free-standing rs-MgO(100) (bulk space group Fm-3m, thickness of 7 cation layers) (3×3 cell, bare, doped with 1 Ca for Mg per 79 Å² cell, dopants in the middle layers) was studied in r2SCAN+rVV10 (remark: not checked against measurements), where its site-averaged calcium effective coordination number equals 6.0, its average length of the bonds formed by calcium equals 2.208 angstrom, its average atoms-in-molecules (AIM) charge on calcium equals 1.46 e and its average change in the vectors between bonded atoms far from any dopant equals 0.01 angstrom.